Simulation summary

PBEsol predicts that interstitial Mo in cubic BAs (F-43m) (neutral) (remark: from a small supercell, whose images affect the defect strongly; the force constants are rough) has a radial force constant k$_r$ between Mo and each of its 4 nearest B neighbours of 6.5 eV/Å² and a radial force constant k$_r$ between Mo and each of its 6 nearest As neighbours of 8.8 eV/Å².